Calculated properties

YIr6Si4 [P-6m2, #187] by DFT (r2SCAN) => ε_2^inter(3 eV) 16, ε_2^inter(5 eV) 11
TlPrTe2 [R-3m, #166] by r2SCAN+rVV10 => bulk modulus 34 GPa
YAg2Zn [Cmcm] by DFT (r2SCAN) (remark: metallic, and in good metals electrons carry most of the heat) => Pugh's ductility index (B/G) 3.95, longitudinal sound velocity v_L 3.70 km s⁻¹, speed of sound (transverse waves) 1.61 km s⁻¹, average acoustic velocity 1.82 km s⁻¹, θ_D 198 K, κ_L,min 0.52 W/m-K
Ti5AlSb2 [I4/mcm, #140] by DFT (r2SCAN) => 3d-projected local density of states at the Fermi level per eV per titanium atom 0.98, 3p-projected local density of states at the Fermi level per eV per aluminum atom 0.11, 5s-projected local density of states at the Fermi level per eV per antimony atom 0.005, 5p-projected local density of states at the Fermi level per eV per antimony atom 0.053